DFT results

At the DFT (r2SCAN) level, TaNb6Pd (I4/mmm) shows an elastic shear modulus of 57.8 GPa, an elastic modulus of 157 GPa, a Poisson's ratio (μ) of 0.36, a density of 9.96 g/cm3, a bulk modulus of 186 GPa and an AU of 0.08.